First-principles data

Q: What does LDA give for SrLaFe$_2$O$_6$ [Fm-3m] (remark: doubtful: it includes the strain energy of another functional's geometry)?
A: The ΔE$_{mix}$ vs. Pm-3m SrFeO$_3$ and Pm-3m LaFeO$_3$ is -39.54 meV/atom.